Compound & Symmetry & Functional & Result \\
\hline
EuSnTeO6 & P312 & DFT-r2SCAN & ⟨V_Bader⟩(Eu) 18.6 Å³; ⟨V_Bader⟩(Sn) 10.3 Å³; ⟨V_Bader⟩(Te) 9.1 Å³; ⟨V_Bader⟩(O) 15.3 Å³ \\
Mn2Sn & P63/mmc & DFT-r2SCAN & ⟨V_Bader⟩(Mn) 14.5 Å³; ⟨V_Bader⟩(Sn) 24.2 Å³ \\
SmRh2 & Fd-3m & DFT-r2SCAN & ⟨V_Bader⟩(Sm) 17.1 Å³; ⟨V_Bader⟩(Rh) 18.4 Å³ \\
monoclinic CdClMnO2 & P21/m & r2SCAN+U & ⟨V_Bader⟩(Cd) 16.2 Å³; ⟨V_Bader⟩(Mn) 10.2 Å³; ⟨V_Bader⟩(O) 14.4 Å³; ⟨V_Bader⟩(Cl) 29.2 Å³ \\
monoclinic K4O4Re & C2/m & DFT-r2SCAN & ⟨V_Bader⟩(K) 20.5 Å³; ⟨V_Bader⟩(Re) 20.4 Å³; ⟨V_Bader⟩(O) 17.5 Å³ \\
monoclinic BiMnSe3 & P21/m & r2SCAN+rVV10 & ⟨V_Bader⟩(Bi) 24.1 Å³; ⟨V_Bader⟩(Mn) 11.5 Å³; ⟨V_Bader⟩(Se) 30.2 Å³ \\
MnPtGa & P-6m2 & DFT-r2SCAN & ⟨V_Bader⟩(Mn) 11.4 Å³; ⟨V_Bader⟩(Pt) 20.8 Å³; ⟨V_Bader⟩(Ga) 13.6 Å³ \\
monoclinic Ge2NiPdTi2 & Pm & DFT-r2SCAN & ⟨V_Bader⟩(Ti) 10.5 Å³; ⟨V_Bader⟩(Ni) 15.5 Å³; ⟨V_Bader⟩(Pd) 20.6 Å³; ⟨V_Bader⟩(Ge) 19.6 Å³ \\
Zr3Pd2CuAl3 & P-62m & DFT-r2SCAN & ⟨V_Bader⟩(Zr) 14.6 Å³; ⟨V_Bader⟩(Pd) 25.6 Å³; ⟨V_Bader⟩(Cu) 23.7 Å³; ⟨V_Bader⟩(Al) 12.4 Å³ \\
orthorhombic Pr2Pt3Si5 & Ibam & DFT-r2SCAN & ⟨V_Bader⟩(Pr) 19.0 Å³; ⟨V_Bader⟩(Pt) 23.2 Å³; ⟨V_Bader⟩(Si) 14.0 Å³ \\
rhombohedral AgAuCa4Pt2 & R-3m & DFT-r2SCAN & ⟨V_Bader⟩(Ca) 13.3 Å³; ⟨V_Bader⟩(Pt) 33.4 Å³; ⟨V_Bader⟩(Ag) 27.4 Å³; ⟨V_Bader⟩(Au) 30.7 Å³ \\
tetragonal MgPt2SnSr & I-4m2 & DFT-r2SCAN & ⟨V_Bader⟩(Sr) 18.8 Å³; ⟨V_Bader⟩(Mg) 6.3 Å³; ⟨V_Bader⟩(Pt) 31.4 Å³; ⟨V_Bader⟩(Sn) 23.2 Å³ \\
tetragonal AlCaIn5 & P4/mmm & DFT-r2SCAN & ⟨V_Bader⟩(Ca) 14.7 Å³; ⟨V_Bader⟩(In) 29.5 Å³; ⟨V_Bader⟩(Al) 16.8 Å³ \\
Bi2CuScSe5 & Cmc21 & r2SCAN+rVV10 & ⟨V_Bader⟩(Bi) 25.3 Å³; ⟨V_Bader⟩(Cu) 14.1 Å³; ⟨V_Bader⟩(Sc) 10.8 Å³; ⟨V_Bader⟩(Se) 29.9 Å³ \\
FeCo2 & C2/m & DFT-r2SCAN & ⟨V_Bader⟩(Fe) 10.9 Å³; ⟨V_Bader⟩(Co) 11.4 Å³ \\
monoclinic BaBeLa2S5 & P21/c & DFT-r2SCAN & ⟨V_Bader⟩(Ba) 25.5 Å³; ⟨V_Bader⟩(La) 20.6 Å³; ⟨V_Bader⟩(Be) 1.9 Å³; ⟨V_Bader⟩(S) 28.2 Å³ \\
cubic F6LiTa & Fm-3m & DFT-r2SCAN & ⟨V_Bader⟩(Li) 3.0 Å³; ⟨V_Bader⟩(Ta) 8.6 Å³; ⟨V_Bader⟩(F) 16.1 Å³ \\
SrY2In2 & P4/mbm & DFT-r2SCAN & ⟨V_Bader⟩(Sr) 23.6 Å³; ⟨V_Bader⟩(Y) 22.7 Å³; ⟨V_Bader⟩(In) 42.9 Å³ \\
orthorhombic Ag2Hf3In3 & Immm & DFT-r2SCAN & ⟨V_Bader⟩(Hf) 17.8 Å³; ⟨V_Bader⟩(Ag) 20.3 Å³; ⟨V_Bader⟩(In) 22.6 Å³ \\
monoclinic Ag2Na2PuSe4 & C2/m & DFT-r2SCAN & ⟨V_Bader⟩(Na) 10.4 Å³; ⟨V_Bader⟩(Ag) 20.6 Å³; ⟨V_Bader⟩(Pu) 19.9 Å³; ⟨V_Bader⟩(Se) 34.2 Å³ \\
BaLaSb2Te6 & P21/c & r2SCAN+rVV10 & ⟨V_Bader⟩(Ba) 28.6 Å³; ⟨V_Bader⟩(La) 22.8 Å³; ⟨V_Bader⟩(Sb) 26.5 Å³; ⟨V_Bader⟩(Te) 39.0 Å³ \\
hexagonal Ag2Mg3Y3 & P-62m & DFT-r2SCAN & ⟨V_Bader⟩(Y) 19.7 Å³; ⟨V_Bader⟩(Mg) 21.5 Å³; ⟨V_Bader⟩(Ag) 40.2 Å³ \\
rhombohedral Ru2Y2Zn15 & R-3m & DFT-r2SCAN & ⟨V_Bader⟩(Y) 16.3 Å³; ⟨V_Bader⟩(Ru) 18.3 Å³; ⟨V_Bader⟩(Zn) 14.8 Å³ \\
monoclinic Bi4LaScY2 & P2/m & r2SCAN+rVV10 & ⟨V_Bader⟩(La) 23.6 Å³; ⟨V_Bader⟩(Y) 17.7 Å³; ⟨V_Bader⟩(Sc) 13.8 Å³; ⟨V_Bader⟩(Bi) 44.7 Å³ \\